Calculated properties

At the HSE06 on r²SCAN geometries level, an O atom (bonded to 2 In and 1 Ga; 3.90 Å from the defect) at interstitial H (charge -1; as H on metal; nearest metals Ga at 1.6 Å, In at 1.9 Å, Ga at 2.7 Å, Zn at 3.1 Å and Ga at 3.2 Å) in amorphous 2:2:1 indium-gallium-zinc oxide (remark: such values missed their lab check; a learned potential made the glass; usually not the lowest form at this charge) shows a ¹⁷O quadrupolar coupling constant C_Q of 3.99 MHz.
According to HSE06 on r²SCAN geometries, an O atom (bonded to 1 In, 2 Ga and 1 Zn; to 1 In and 2 Ga without the defect; 2.98 Å from the defect) at an O vacancy holding one H (charge +1; as H on metal; the missing O was bonded to 2 In and 1 Zn; nearest metals In at 1.9 Å, Zn at 2.3 Å, In at 2.6 Å, Ga at 2.9 Å and Ga at 3.3 Å) in amorphous In-Ga-Zn oxide (In:Ga:Zn = 3:2:1) (remark: such values missed their lab check; a learned potential made the glass; includes a lasting rearrangement of the glass) has a ¹⁷O quadrupolar coupling constant C_Q of 2.41 MHz.
At the HSE06 on r²SCAN geometries level, an O atom (bonded to 1 In and 2 Ga; 2.56 Å from the defect) at an O vacancy (charge +2; the missing O was bonded to 3 Ga; nearest metals Ga at 2.5 Å, Ga at 2.6 Å, Ga at 2.8 Å, Zn at 3.5 Å and Ga at 3.6 Å) in amorphous 1:2:1 indium-gallium-zinc oxide (remark: such values missed their lab check; a learned potential made the glass; includes a lasting rearrangement of the glass) shows a ¹⁷O quadrupolar coupling constant C_Q of 5.47 MHz.
According to LAK on r²SCAN geometries, an O atom (bonded to 2 In and 1 Ga at 2.01 to 2.23 Å) in amorphous InGaZnO4 (cooled at 270 K/ps) (defect-free, quenched sample 6) (remark: such values missed their lab check; a learned potential made the glass) has a ¹⁷O quadrupolar coupling constant C_Q of 1.43 MHz.
At the r²SCAN with semicore states level, an O atom (bonded to 2 In and 1 Ga at 1.85 to 2.13 Å) in amorphous In-Ga mixed oxide with a molar In-to-Ga ratio of 1:1 (non-defective cell, melt-quench realization 2) (remark: such values missed their lab check; a learned potential made the glass) shows a ¹⁷O quadrupolar coupling constant C_Q of 5.36 MHz.
At the HSE06 on r²SCAN geometries level, an O atom (bonded to 4 In; 2.99 Å from the defect) (the lower in coupling of 2 such) at interstitial H (charge -1; as H on metal; nearest metals In at 1.8 Å, In at 2.1 Å, Ga at 2.9 Å, In at 3.6 Å and In at 3.7 Å) in amorphous In-Ga-Zn oxide (In:Ga:Zn = 10:1:1) (remark: such values missed their lab check; a learned potential made the glass; usually not the lowest form at this charge) shows a ¹⁷O quadrupolar coupling constant C_Q of -1.19 MHz.
At the LAK on r²SCAN geometries level, an O atom (bonded to 1 In, 1 Ga and 1 Zn; 3.34 Å from the defect) at interstitial H (charge -1; as a hydroxyl; nearest metals Ga at 2.5 Å, In at 2.5 Å, Ga at 2.6 Å, Ga at 3.0 Å and Ga at 3.0 Å) in amorphous 2:3:1 indium-gallium-zinc oxide (remark: such values missed their lab check; a learned potential made the glass; it may ionize in a larger cell; metals trap two of the electrons, and in HSE06 such forms are almost never as stable as charge +1; the sign means little, as η is near 1) shows a ¹⁷O quadrupolar coupling constant C_Q of 3.39 MHz.
At the HSE06 on r²SCAN geometries level, an O atom (bonded to 1 In, 1 Ga and 1 Zn; 3.70 Å from the defect) at an O vacancy holding one H (charge -1; as H on metal; the missing O was bonded to 4 In; nearest metals In at 1.9 Å, In at 2.0 Å, In at 2.3 Å, In at 2.3 Å and Ga at 3.5 Å) in amorphous 3:1:2 indium-gallium-zinc oxide (remark: such values missed their lab check; a learned potential made the glass; metals trap two of the electrons, and in HSE06 such forms are almost never as stable as charge +1) shows a ¹⁷O quadrupolar coupling constant C_Q of 4.01 MHz.
According to LAK on r²SCAN geometries, an O atom (bonded to 1 In and 3 Zn; 3.67 Å from the defect) at interstitial H (charge -1; as a hydroxyl; nearest metals In at 2.3 Å, In at 2.7 Å, Zn at 2.8 Å, In at 2.8 Å and Zn at 3.0 Å) in amorphous In-Zn mixed oxide with a molar In-to-Zn ratio of 1:1 (remark: such values missed their lab check; a learned potential made the glass; it may ionize in a larger cell; metals trap two of the electrons, and in HSE06 such forms are almost never as stable as charge +1; includes a lasting rearrangement of the glass) has a ¹⁷O quadrupolar coupling constant C_Q of -1.71 MHz.
According to LAK on r²SCAN geometries, an O atom (bonded to 1 In and 3 Zn at 1.90 to 2.21 Å) in amorphous In-Ga-Zn oxide (In:Ga:Zn = 5:1:3) (defect-free, quenched sample 1) (remark: such values missed their lab check; a learned potential made the glass) has a ¹⁷O quadrupolar coupling constant C_Q of -2.40 MHz.
At the HSE06 on r²SCAN geometries level, an O atom (neighbours Ga at 1.83 Å (which has 4 O), Zn at 1.94 Å (4 O), In at 2.10 Å (5 O); 3.05 Å from the defect) at an O vacancy (charge +2; the missing O was bonded to 1 In, 2 Ga and 1 Zn; nearest metals Ga at 2.1 Å, Ga at 2.2 Å, In at 2.7 Å, Ga at 3.0 Å and Zn at 3.1 Å) in amorphous 2:1:1 indium-gallium-zinc oxide (remark: such values missed their lab check; a learned potential made the glass; includes a lasting rearrangement of the glass; the sign means little, as η is near 1) shows a ¹⁷O quadrupolar coupling constant C_Q of 4.15 MHz and an asymmetry parameter η of the electric field gradient tensor of 0.96.
At the HSE06 on r²SCAN geometries level, an O atom (bonded to 1 In and 4 Zn; to 1 In and 3 Zn without the defect; 3.57 Å from the defect) at an O vacancy holding two H (charge +2; as one H on metal and a hydroxyl; the missing O was bonded to 2 In and 2 Zn; nearest metals Zn at 1.8 Å, Zn at 2.3 Å, In at 2.5 Å, In at 2.6 Å and Zn at 2.8 Å) in amorphous In-Zn mixed oxide with a molar In-to-Zn ratio of 1:3 (remark: such values missed their lab check; a learned potential made the glass) shows a ¹⁷O quadrupolar coupling constant C_Q of 1.50 MHz.